Calculated properties

## Ni4Hg3Ge (#69)
r²SCAN results
mean density of states in a window of roughly ±0.4 eV centred on EF: 0.591 states/eV per atom

## VRu2Zn (#225), neutral antisite Zn on the vanadium sublattice, periodic cell with 32 atoms
HSE results
mean density of states in a window of roughly ±0.4 eV centred on EF: 0.616 states/eV per atom

## V3RhAu (#107), Ag substituting for Rh, 1/5 substitution
r²SCAN results
mean density of states in a window of roughly ±0.4 eV centred on EF: 0.831 states/eV per atom

## WPt4Cu3 (C2/m)
GGA-PBEsol results
remark: doubtful: it relaxed to a cell whose proportions differ from the given one's by over 8%
mean density of states in a window of roughly ±0.4 eV centred on EF: 0.580 states/eV per atom